- ZnGeN₂ (space group Pmc2₁, #26): DFT-r2SCAN density 6.06 g cm⁻³, decomposition energy (negative if stable) 26 meV atom⁻¹, cohesive energy 4.02 eV/atom